r²SCAN+rVV10 predicts that the reaction O-AlEt(OH)* + H2O → O-Al(OH)2* + C2H6 (co-reactant's ligand exchange; following O-H* + AlEt3 → O-AlEt2* + C2H6 and then O-AlEt2* + H2O → O-AlEt(OH)* + C2H6; the grafted Al is bonded to one O and one OH of the surface) on α-cristobalite SiO₂(101) at a hydroxyl coverage of 4.9 nm⁻² (one OH per silanol Si) (cell area 1.63 nm²) has an imaginary wavenumber of the transition state (lower limit) of 1114 cm⁻¹.

r²SCAN+rVV10 predicts that the etch step (*Ge)(*GeH)Ge(OH)2 + H2O(g) + NH3(g) → (*Ge)Ge(OH)3 + *GeH2 + NH3(g) (H2O breaking the Ge-Ge chain bond, with NH3 as the proton's relay; once the site has reacted with 1 H2O) on H-terminated Ge(110) (one H per surface Ge atom) (cell area 1.36 nm²) has a lower bound for the imaginary wavenumber at the transition state of 748 cm⁻¹.